We ran r2SCAN+D3(BJ) on a sheet of ReMoS3Te (#31) (4-layer stack) and found that its cleavage energy Ecl is 0.53 J/m^2.